Within SCAN+rVV10, a neutral V_Pt center in monoclinic Ge₂LaPt (P2₁/m) (pure-element reservoirs, 32-atom supercell) (remark: doubtful: it includes the strain energy of another functional's geometry) is found to have a formation energy E_f of 3.15 eV.

the cubic FeGaIrTi(110) surface (F4̄3m) (t_film = 4.2 Å) was studied in DFT-HSE06 (remark: doubtful), where its theoretical E_gap equals 0.00 eV.

Within r2SCAN+rVV10, a neutral Pdᵢ center in monoclinic InPd₂RhSn₂Y₃ (Cm) (27 atoms/cell) is found to have a D(E) averaged from about 0.4 eV below to about 0.4 eV above E_F of 0.445 states/eV per atom.

Within sX-LDA, Ni substituting for Fe in Sr3Fe3Si2SbO14 (P321) (1 in 6) (remark: not the ground state) is found to have a theoretical largest eigenvalue gap in the neighborhood of the Fermi level of 3.866 eV, a theoretical energy of the lowest unoccupied state relative to the highest occupied state of 3.866 eV, a total spin magnetic moment of the cell of 28 μB and a largest atomic spin magnetic moment of 4.493 μB.

Within DFT-HSE06, the monoclinic AsAuTe(100) surface (C2/m) (t_film = 17.7 Å) (remark: doubtful) is found to have a D(E) averaged from about 0.2 eV below to about 0.2 eV above E_F of 0.275 states/eV per atom.

monoclinic GeS₄Se₂Sn₃Te₂ (Cm) was studied in DFT (LDA) (remark: doubtful: it includes the strain energy of another functional's geometry), where its ΔE_mix vs. Pm Ge₂S₂SeTe and Pm Sn₂S₂SeTe equals 17.31 meV/atom.

The (10-10) surface of ScCuIn (P-62m) (6.3 Å film) was studied in DFT-PBEsol, where its D(E) averaged from about 0.2 eV below to about 0.2 eV above E_F equals 0.917 states/eV per atom.

Within mBJ, a neutral V_O center (next to 2 Ge and 1 Ti) in orthorhombic GeO₄Ti (P2₁2₁2) (24 atoms/cell) is found to have a theoretical largest eigenvalue gap in the neighborhood of the Fermi level of 2.287 eV and a theoretical energy of the lowest unoccupied state relative to the highest occupied state of 2.287 eV.

A neutral V_H center in tetragonal Cs₂H₂Pd (I4/mmm) (pure-element reservoirs, 25-atom supercell) was studied in r2SCAN+D3(BJ)-ATM, where its formation energy E_f equals 1.52 eV.

A neutral V_Ni center (next to 10 Ni and 2 Ru) in tetragonal Ni₈Ru (I4/mmm) (nickel-rich, 27 atoms/cell) was studied in r2SCAN+rVV10, where its formation energy E_f equals 1.69 eV.

A Bi_As center in tetragonal AsTa (I4₁md) (1/18 substitution) was studied in DFT-HSE06, where its theoretical energy of the lowest unoccupied state relative to the highest occupied state equals 0.000 eV.

the tetragonal Al₄FeMn(101) surface (P4/mmm) (t_film = 5.6 Å) was studied in DFT-r2SCAN, where its D(E) averaged from about 0.2 eV below to about 0.2 eV above E_F equals 0.612 states/eV per atom, its spin polarization near E_F equals -32.10 % and its largest atomic spin magnetic moment equals 3.283 μB.

Within DFT-r2SCAN, the tetragonal CeNi₂Si₂(100) surface (I4/mmm) (t_film = 8.0 Å) (remark: doubtful: it includes the strain energy of another functional's geometry) is found to have a surface energy σ of 1.66 J/m^2.

Within r2SCAN+rVV10, a neutral V_Te center (3-fold site) in triclinic CsMnTe₂ (P1̄) (32 atoms/cell) (remark: doubtful: the moment doesn't fit the electron count, so bands are partly filled on this k-mesh) is found to have a total spin magnetic moment of the cell of 1.399 μB and a largest atomic spin magnetic moment of 4.385 μB.

Within r2SCAN-L, a Pb_Rh center in rhombohedral FeNi₂O₆Rh (R3) (1/4 substitution) (remark: doubtful: the moment doesn't fit the electron count, so bands are partly filled on this k-mesh) is found to have a theoretical energy of the lowest unoccupied state relative to the highest occupied state of 0.000 eV.

Within AM05, Heusler Co₂MnSi (Fm3̄m) is found to have a D(E) averaged from about 0.4 eV below to about 0.4 eV above E_F of 0.411 states/eV per atom, a spin polarization near E_F of 54.53 % and a largest atomic spin magnetic moment of 2.930 μB. When it is measured, the ordered moment is 3.6 μB (L21, for Mn).